According to harmonic transition-state theory on RPBE//rev-vdW-DF2, the reaction Ta((CH3)3CN)(N(CH3)2)(NH)* → Ta((CH3)3CN)(NH)* + N(CH3)2* on N-terminated ε-TaN(10-11) (remark: the saddle has no imaginary mode on a rigid slab; the barrier may be too low, as DFT didn't follow the whole path) has a log10 of the forward rate constant in s⁻¹ (200 °C) of -0.9, a log10 of the forward rate constant in s⁻¹ (300 °C) of 1.3, a log10 of the forward rate constant in s⁻¹ (400 °C) of 2.9 and a log10 of the backward rate constant in s⁻¹ (300 °C, per site at unit coverages) of 5.3.
According to harmonic transition-state theory on RPBE//rev-vdW-DF2, surface decomposition of CH3N(CH2)CH3* to CH3N(CH)CH3* + H* on the Al termination of Al3Ti(110) has a log10 of the forward rate constant in s⁻¹ (200 °C) of 1.7, a log10 of the forward rate constant in s⁻¹ (300 °C) of 3.7, a log10 of the forward rate constant in s⁻¹ (400 °C) of 5.1 and a log10 of the backward rate constant in s⁻¹ (300 °C, per site at unit coverages) of 10.0.
At the harmonic transition-state theory on optB88-vdW//rev-vdW-DF2 level, the reaction Rh(acac)(CO)2* + O* → Rh(acac)(CO)* + CO2* on Rh(211) (acac: acetylacetonate) (remark: the same calculation in rev-vdW-DF2 missed its lab check on barriers; the path may rise further; only an estimate, as no saddle converged) shows a log10 of the forward rate constant in s⁻¹ (200 °C, per site at unit coverages) of -8.9, a log10 of the forward rate constant in s⁻¹ (300 °C, per site at unit coverages) of -5.2, a log10 of the forward rate constant in s⁻¹ (400 °C, per site at unit coverages) of -2.6 and a log10 of the backward rate constant in s⁻¹ (300 °C, per site at unit coverages) of -0.5.
At the harmonic transition-state theory on RPBE//rev-vdW-DF2 level, the reaction Ni(Cp)* → Ni* + (Cp)* on Al/Ni-terminated NiAl(110) shows a log10 of the forward rate constant in s⁻¹ (200 °C) of -8.8, a log10 of the forward rate constant in s⁻¹ (300 °C) of -5.1, a log10 of the forward rate constant in s⁻¹ (400 °C) of -2.4 and a log10 of the backward rate constant in s⁻¹ (300 °C, per site at unit coverages) of 10.8.